DFT results

We ran PBEsol on BaSi2 (P63/mmc) and found that its resistivity times mean free path, ρλ (along c) is 24.08 10⁻¹⁶ Ω m².
When rhombohedral HfSeH2 (R-3m) (-2% isotropic strain within the (0001) plane) is calculated with rVV10 (remark: without LO-TO splitting), the highest zone-center phonon is 1394 cm⁻¹.
When orthorhombic BiSbIn2O6 (Pmn2_1) is calculated with r²SCAN, the mean electronic relative permittivity is 5.537 and the long-wavelength refractive index (mean over directions) is 2.353.
We ran rVV10 on monoclinic ordered In1.5Al0.5S3 (Cm) and found that its lowest optical phonon at the zone centre (negative if imaginary) is -42.51 cm⁻¹.
We ran PBEsol on cubic Ti3Te (Pm-3n) (remark: without LO-TO splitting) and found that its highest zone-center phonon is 277 cm⁻¹.
When tetragonal CuAl3P2Se2 (P-4m2) is calculated with PBEsol, the elastic Debye temperature is 379.5 K.
We ran PBEsol on Na2ZnSnSe4 (I-42m) and found that its elastic constant C33 is 56.33 GPa, its elastic constant C44 is 0.52 GPa, its highest zone-centre vibration of the computed cell is 239.1 cm⁻¹ and its Poisson's ratio (Hill average) is 0.429.
We ran PBEsol on hexagonal Mo2Pt3Ni (P-6m2) and found that its elastic constant C33 is 474.7 GPa, its elastic constant C44 is 96.35 GPa, its Poisson's ratio (Hill average) is 0.368, its longitudinal speed of sound in a polycrystal is 4.857 km/s, its transverse speed of sound in a polycrystal is 2.220 km/s and its elastic Debye temperature is 306.5 K.
We ran PET-MAD-S 1.6 (machine-learned potential) on tetragonal LaAg2Al2 (I4/mmm) (-1.5% isotropic strain within the (110) plane) (remark: doubtful: it relaxed to a cell whose proportions differ from the given one's by over 8%; without LO-TO splitting) and found that its highest zone-center phonon is 347 cm⁻¹.
We ran PBEsol on orthorhombic Nb4Au (Fmmm) and found that its lowest optical phonon at the zone centre (negative if imaginary) is 38.17 cm⁻¹.
When orthorhombic HgP2 (Pna2_1) (uniaxial [001] strain of +1.5%) is calculated with PBEsol, the calculated band gap is 1.16 eV.
When Y5Ge2O12 (C2/m) is calculated with WC (remark: doubtful: it includes the strain energy of another functional's geometry), the formation energy is -2.99 eV per atom.
When tetragonal La3Zn2Ga (P4/mmm) (-1.5% isotropic strain within the (100) plane) is calculated with PBEsol, the volume is 25.0 Å³ per atom.
When tetragonal RbCa4P2As (P4/mmm) is calculated with HSE06, the calculated smallest direct gap is 1.429 eV.
We ran PBEsol on Mo3WO12 (Cm) (remark: doubtful) and found that its mean electronic relative permittivity is 5.875 and its long-wavelength refractive index (mean over directions) is 2.424.
When defect stannite ZnIn2Se4 (I-42m) is calculated with r2SCAN+D3(BJ)-ATM, the static dielectric constant is 10.3.
We ran HSE06 on hexagonal SrPt3Ga2 (P6/mmm) and found that its volume is 18.4 Å³ per atom.
We ran r²SCAN on KMg2Cd2P3 (R-3m) and found that its lowest optical phonon at the zone centre (negative if imaginary) is 53.19 cm⁻¹.
We ran HSE06 on 21R-carborundum (R3m) and found that its calculated band gap is 2.74 eV. When SiC (R3m) is measured, the band gap is 2.86 eV (21R, exciton energy gap, at 4.2 or 6 K).
We ran PBEsol on monoclinic Sr2MgAl3 (Cm) and found that its calculated band gap is 0.00 eV.
We ran r²SCAN on rhombohedral ZrNbMoP3 (R3) and found that its calculated band gap is 0.00 eV.
We ran optB86b-vdW on monoclinic Ti4MoWC4 (Pm) and found that its density of states within about 0.2 eV of the Fermi level is 0.376 states/eV per atom.
We ran rVV10 on Si4GeSn3 (Pmm2) (+1.6% biaxial strain in the (010) plane) and found that its volume is 27.4 Å³ per atom.
When orthorhombic V3TiC4 (Cmmm) is calculated with PBEsol, the density is 5.746 g/cm³, the mean distance to the nearest neighbour is 2.065 Å, the lattice constant a is 5.885 Å, the lattice constant b is 8.309 Å, the lattice constant c is 2.940 Å and the mean distance from the V site to its 6 nearest neighbours is 2.071 Å.
When orthorhombic KAu2PSe4 (I222) (4.5 GPa) is calculated with BEEF-vdW, the volume is 25.2 Å³ per atom.
We ran TM on tetragonal CoNiCu4 (P4/mmm) and found that its magnetic moment is 0.27 μB per atom.
We ran HSE06 on rhombohedral GeBi2Te4 (R-3m) (uniaxial [1-100] strain of -1.5%) and found that its calculated band gap is 1.02 eV. In the lab, unstrained GeBi2Te4 (R-3m) shows a band gap of 0.2 eV (0 K).
We ran vdW-DF3-opt2 on monoclinic BaSnS2 (Pm) (remark: doubtful: it includes the strain energy of another functional's geometry) and found that its formation energy is -1.47 eV per atom.
We ran LDA on monoclinic Rb2KTlI4 (P2/m) and found that its formation energy is -1.53 eV per atom.
We ran r²SCAN on hexagonal In3PAs2 (P6_3mc) and found that its lowest optical phonon at the zone centre (negative if imaginary) is 29.54 cm⁻¹, its mean lattice thermal conductivity at 300 K is 27.52 W/(m K), its lattice thermal conductivity across the c axis at 300 K is 29.40 W/(m K), its lattice thermal conductivity along the c axis at 300 K is 23.76 W/(m K) and its mean lattice thermal conductivity at 300 K with a single isotope of each element is 27.58 W/(m K).
When trigonal Ba3In2WO9 (P-3m1) is calculated with HSE06, the calculated smallest direct gap is 3.893 eV.
When rhombohedral ZnIn4As4S (R3m) is calculated with r2SCAN+rVV10 (remark: doubtful: the gap is so narrow that the bands may be inverted), the electron effective mass is 0.03 electron masses.